Computed values

bare Ir(111), surface Ir atom (bonded to 9 Ir, and to Hf of the adsorbate; 0.1 Å above the adsorbate-free surface's top heavy atom) beside the adsorbed product of the step Hf(NMe2)4 → Hf(NMe2)3* + NMe2*, coverage 0.98 per nm²
functional: r²SCAN+rVV10
remark: the product may have lower forms
lower end of the Ir–Ir bond-length range: 2.67 Å
largest bond length d(Ir–Ir): 2.84 Å
Ir(surface)-Hf(adsorbate) bond distance: 2.58 Å